{"compound": "ZrS2 (zirconium disulfide)", "system": "neutral sulfur-on-zirconium antisite in a sheet, in-plane strain εxx = εyy = -0.75%, 36 atoms per cell", "method": "PBEsol", "remark": "doubtful", "valence band maximum below the vacuum level [eV]": 6.4}
{"compound": "CrPCl", "space_group": "#156", "system": "two-dimensional structure, 1 ML", "method": "rev-vdW-DF2", "remark": "doubtful", "valence band maximum below the vacuum level [eV]": 6.4}
{"compound": "CdTe (cadmium telluride)", "system": "(110) slab, thickness ≈ 12 Å, Se substituted for the outermost Te", "method": "PBEsol", "valence band maximum below the vacuum level [eV]": 5.4}
{"compound": "SiCO4", "system": "(010) film, about 8 Å thick (on the ordered crystal's own axes)", "method": "rVV10", "valence band maximum below the vacuum level [eV]": 8.6}
{"compound": "Hf2ZrS6", "space_group": "#148", "system": "two-dimensional structure, 2-layer", "method": "LDA", "valence band maximum below the vacuum level [eV]": 6.5}
{"compound": "Pt6TeSe10S", "system": "two-dimensional structure", "method": "PBEsol", "remark": "doubtful", "valence band maximum below the vacuum level [eV]": 5.6}
{"compound": "In2Ga3As5", "space_group": "#5", "system": "(100) face, 18.5 Å slab", "method": "PBEsol", "valence band maximum below the vacuum level [eV]": 4.8}
{"compound": "Pb2TeSe", "space_group": "#26", "system": "(110) face, 9.6 Å slab", "method": "PBEsol", "valence band maximum below the vacuum level [eV]": 4.5}
{"compound": "Mg2ZnSTe2", "space_group": "#156", "system": "(11-20) face, 8.7 Å slab", "method": "PBE+D3(BJ)", "valence band maximum below the vacuum level [eV]": 5.7}
{"compound": "CdO (cadmium oxide)", "system": "(001) slab, thickness ≈ 12 Å, Mg substituted for the outermost Cd", "method": "HSE06", "valence band maximum below the vacuum level [eV]": 5.9}
{"compound": "GeSb2S2Te2", "space_group": "#160", "system": "two-dimensional structure, 1 ML", "method": "LDA", "remark": "doubtful", "valence band maximum below the vacuum level [eV]": 6.3}
{"compound": "Sn2GeSi", "space_group": "C2/m", "system": "(110) surface, 6.1 Å film, hydrogen-capped", "method": "revPBE", "valence band maximum below the vacuum level [eV]": 5.0}
{"compound": "In2O3 (indium(III) oxide)", "system": "(0001) slab, thickness ≈ 10 Å, Y substituted for the outermost In", "method": "PBE", "valence band maximum below the vacuum level [eV]": 3.7}
{"compound": "Zn3SeTe2", "space_group": "#156", "system": "(11-20) face, 8.5 Å slab", "method": "r2SCAN", "valence band maximum below the vacuum level [eV]": 5.6}
{"compound": "SnPtTeSSe2", "system": "neutral Te vacancy in a sheet, 36-atom cell", "method": "PBEsol", "remark": "doubtful", "valence band maximum below the vacuum level [eV]": 5.2}
{"compound": "SrI2", "space_group": "Pnma", "system": "(100) surface, 12.6 Å film", "method": "PBE+D4", "valence band maximum below the vacuum level [eV]": 6.3}